At the detailed balance with unit sticking on rev-vdW-DF2 level, AlI on Al-terminated ZrAl3(110) with the ZrAl₃-type (D0₂₃) structure (remark: this method missed its lab check on binding energies) shows a log₁₀ of the desorption rate coefficient in s⁻¹ at 200 °C of -4.8, a log₁₀ of the desorption rate coefficient in s⁻¹ at 300 °C of -1.2 and a log₁₀ of the desorption rate coefficient in s⁻¹ at 400 °C of 1.3.
According to detailed balance with unit sticking on rev-vdW-DF2, adsorbed CH3CCH on Ir(100) (remark: this method missed its lab check on binding energies) has a log₁₀ of the desorption rate coefficient in s⁻¹ at 200 °C of -21.0, a log₁₀ of the desorption rate coefficient in s⁻¹ at 300 °C of -14.3 and a log₁₀ of the desorption rate coefficient in s⁻¹ at 400 °C of -9.6.
According to detailed balance with unit sticking on optB88-vdW//rev-vdW-DF2, N2(ads) on RuAl(110) with Al/Ru termination (remark: the same calculation in rev-vdW-DF2 missed its lab check on binding energies) has a log₁₀ of the desorption rate coefficient in s⁻¹ at 200 °C of 6.2, a log₁₀ of the desorption rate coefficient in s⁻¹ at 300 °C of 7.7 and a log₁₀ of the desorption rate coefficient in s⁻¹ at 400 °C of 8.8.
According to detailed balance with unit sticking on r2SCAN+rVV10//rev-vdW-DF2, cyclo[CH2CH2CH2CH2CHCH] adsorbed on Mo/Si-terminated tetragonal MoSi2(110) (remark: the same calculation in rev-vdW-DF2 missed its lab check on binding energies) has a log₁₀ of the desorption rate coefficient in s⁻¹ at 200 °C of 2.1, a log₁₀ of the desorption rate coefficient in s⁻¹ at 300 °C of 4.9 and a log₁₀ of the desorption rate coefficient in s⁻¹ at 400 °C of 6.8.